[hybrid DFT (HSE06)] Cd1 Cu4 Sc1 [F-43m]: lowest optical phonon at the zone centre (negative if imaginary) = 103.0 cm⁻¹
[DFT (PBEsol)] Ga1 Pt1 Ta1 [F-43m]: lowest optical phonon at the zone centre (negative if imaginary) = 174.8 cm⁻¹, birefringence (extraordinary less ordinary index) = 0.000